According to LDA, the Si_P defect (site 1 of 2) in Al3InGa2P3As3 (space group Cm) (1/9 substitution) (remark: doubtful: it includes the strain energy of another functional's geometry) has a ΔE_sub of 1.90 eV.